Calculated properties

1. monoclinic CuAl7 (C2/m), neutral Cu monovacancy, Al-rich case, periodic cell with 32 atoms: LDA (remark: doubtful: it includes the strain energy of another functional's geometry) formation energy 0.7 eV